Computed values

| formula | symmetry | functional | unscreened Drude ħω_p [eV] | minimum unscreened ħω_p over polarizations [eV] | first (lowest) plasmon energy [eV] | total solar absorptance of an opaque surface [%] | daylight transmittance of a 10 nm film [%] | energy width ΔE of the hyperbolic window [eV] |
|---|---|---|---|---|---|---|---|---|
| Rh₆WMg₅ | Immm | r²SCAN | 4.03 | 3.39 | 15.92 | 41 | 19 | 0.00 |
| TaTiSe₄ | P2/m | r²SCAN+rVV10 | 3.46 | 1.16 | 20.43 | 59 | 59 | 0.23 |